Simulation summary

formula  space group  case  theory  remark  result
Ge4Si9C  Cm  neutral Ge vacancy (next to 1 Ge and 3 Si), 28-atom cell, from the pure elements  GGA-PBEsol  doubtful: a label or description may not fit the structure that was computed  formation energy 2.3 eV
MgCdZn6S8  P-42m  neutral Zn vacancy (site 1 of 3), 32-atom cell  r²SCAN  doubtful: the moment doesn't fit the electron count, so bands are partly filled on this k-mesh  net spin moment of the cell 1.797 μB; largest spin moment on one atom 0.291 μB